Crystal & Space group & System & Functional & Remark & Calculated energy gap [eV] \\
\hline
MgPb2ZnTe4 & Pmm2 & on the lattice of MgCd2ZnTe4 & r²SCAN & doubtful: the cells may differ in a second way, such as a distortion that only some of them made, so their differences needn't come from the stated change & 0.18 \\
Zr10CrW & P-1 & - & SOGGA & - & 0.00 \\